| Formula | Symmetry | Case | Theory | Remark | Smallest-magnitude principal value of the ¹⁷O hyperfine tensor [MHz] | Oxygen-17 hyperfine interaction tensor eigenvalue with the middle absolute value [MHz] | Oxygen-17 hyperfine interaction tensor eigenvalue farthest from zero [MHz] | Core spin-polarisation contribution to A_iso(¹⁷O) [MHz] |
|---|---|---|---|---|---|---|---|---|
| cassiterite (SnO₂) | - | Ni replacing Sn, charge -2, spin 1, about D2h symmetry, nucleus: O with 2 Sn at 2.01 Å and 1 Ni at 2.08 Å, 2.08 Å from the atom with the most spin, mean of 2 alike | DFT-HSE06 | - | -24.5 | -24.7 | -33.5 | 1.30 |
| rock-salt MgO | - | pair made of B replacing Mg and Ga replacing Mg, charge +1, spin 1/2, about Cs symmetry, nucleus: O with 1 B at 1.53 Å and 5 Mg at 2.09 to 2.40 Å, 1.53 Å from the atom with the most spin, mean of 2 alike | DFT-HSE06 | this charge is never the stable one | -56.2 | -56.6 | -74.8 | 2.90 |
| zircon-type HfSiO₄ | - | pair made of B replacing Si and F replacing O, charge -1, spin 1/2, about Cs symmetry, nucleus: O with 1 B at 1.44 Å and 2 Hf at 2.13 to 2.24 Å, 1.44 Å from the atom with the most spin | DFT-HSE06 | this charge is never the stable one | -38.6 | -39.0 | -56.0 | 2.98 |
| monoclinic HfO2 | P21/c | Ti on Hf's site next to Zr on Hf's site, charge +1, spin 1/2, about C1 symmetry, nucleus: O with 1 Ti at 1.88 Å and 2 Hf at 2.16 to 2.21 Å, 2.59 Å from the atom with the most spin | DFT-HSE06 | - | 0.37 | -0.48 | -44.9 | 13.0 |